Q: What does r²SCAN give for TaTi$_2$C$_2$As$_2$ in No. 164?
A: The total magnetic moment per atom is 0.0 μ_B/atom.

Q: What does r²SCAN give for Cu$_{48}$TcGe$_7$ in No. 25?
A: The total magnetic moment per atom is 0.0 μ_B/atom.

Q: What does r²SCAN give for KGa2Mo6N9 in P-6 (remark: the magnetic order is undecided)?
A: The total magnetic moment per atom is 0.1 μ_B/atom.

Q: What does r2SCAN+rVV10 give for In$_9$RbAs$_8$Te$_2$ in No. 115?
A: The total magnetic moment per atom is 0.0 μ_B/atom.

Q: What does HSE06+D3 give for cubic CdSe in No. 216?
A: The total magnetic moment per atom is 0.0 μ_B/atom.

Task: estimate the r2SCANh result for SnZn$_{15}$Ge$_8$Si$_8$As$_{32}$ in No. 81.
Answer: total magnetic moment per atom 0.0 μ_B/atom

Q: What does r²SCAN give for NiSbO$_4$ in No. 65?
A: The total magnetic moment per atom is 0.2 μ_B/atom.

Task: estimate the r²SCAN result for TaIn$_3$O$_7$ in No. 2.
Answer: total magnetic moment per atom 0.0 μ_B/atom

Q: What does r2SCAN+rVV10 give for BAsO$_3$ in No. 146?
A: The total magnetic moment per atom is 0.0 μ_B/atom.

Q: What does r²SCAN give for HfMgGdRb$_3$O$_6$ in No. 5 (remark: the magnetic order is undecided)?
A: The total magnetic moment per atom is 0.6 μ_B/atom.

Task: estimate the r2SCAN+rVV10 result for Ca$_5$B$_3$N$_6$ in No. 229.
Answer: total magnetic moment per atom 0.0 μ_B/atom

Task: estimate the r2SCANh result for SrZnO2 in Pnma.
Answer: total magnetic moment per atom 0.0 μ_B/atom

Task: estimate the LDA result for Zr3Co4Si4 in I4/mmm.
Answer: total magnetic moment per atom 0.0 μ_B/atom

Q: What does r²SCAN give for LaCuOSe in P4/nmm?
A: The total magnetic moment per atom is 0.0 μ_B/atom.

Task: estimate the r²SCAN result for ErBO$_3$ in No. 167 (remark: 4f moments left out).
Answer: total magnetic moment per atom 0.0 μ_B/atom

Q: What does r2SCAN+rVV10 give for Sn$_9$Cu$_9$Li$_{17}$Na in No. 156?
A: The total magnetic moment per atom is 0.0 μ_B/atom.

Task: estimate the r²SCAN result for Zr$_4$TlTe$_5$ in No. 187.
Answer: total magnetic moment per atom 0.0 μ_B/atom

Task: estimate the HSE06 result for β-Al2TiO5 in Cmcm.
Answer: total magnetic moment per atom 0.0 μ_B/atom

Task: estimate the HSE06 result for AlGaAgLiO$_4$ in No. 7.
Answer: total magnetic moment per atom 0.0 μ_B/atom

Q: What does r²SCAN give for Nb4FeOs3Sb4 in P-43m?
A: The total magnetic moment per atom is 0.0 μ_B/atom.

Q: What does r2SCAN+rVV10 give for WTe$_2$ in No. 31?
A: The total magnetic moment per atom is 0.0 μ_B/atom.

Task: estimate the r²SCAN result for PrRbO$_2$ in No. 166 (remark: 4f moments left out).
Answer: total magnetic moment per atom 0.0 μ_B/atom

Q: What does HSE06 give for Ga$_{15}$La$_8$AsO$_{36}$ in No. 8?
A: The total magnetic moment per atom is 0.0 μ_B/atom.

Task: estimate the r²SCAN result for In$_{16}$AuBa$_{24}$P$_{31}$ in No. 1.
Answer: total magnetic moment per atom 0.0 μ_B/atom

Task: estimate the r2SCAN+rVV10 result for Zn$_2$Cu$_2$ScSr$_2$K in No. 187.
Answer: total magnetic moment per atom 0.0 μ_B/atom

Task: estimate the r²SCAN result for Ir9O in C2/m.
Answer: total magnetic moment per atom 0.0 μ_B/atom

Q: What does PBEsol give for Hg$_2$Rh$_4$Sc$_3$H in No. 139?
A: The total magnetic moment per atom is 0.0 μ_B/atom.

Q: What does r²SCAN give for Ca$_2$Ge$_3$O$_8$ in No. 167?
A: The total magnetic moment per atom is 0.0 μ_B/atom.

Q: What does HSE06 give for ThCo$_2$Nd$_2$SrO$_8$ in No. 123 (remark: 4f moments left out)?
A: The total magnetic moment per atom is 0.0 μ_B/atom.

Q: What does r²SCAN give for Zr$_8$N$_7$ in No. 12?
A: The total magnetic moment per atom is 0.0 μ_B/atom.

Q: What does r²SCAN give for Sc$_6$Pa$_2$C$_7$ in No. 12 (remark: the magnetic order is undecided)?
A: The total magnetic moment per atom is 0.0 μ_B/atom.

Task: estimate the r²SCAN result for TcMo$_3$Sc$_{17}$O$_{35}$F in No. 1 (remark: the magnetic order is undecided).
Answer: total magnetic moment per atom 0.1 μ_B/atom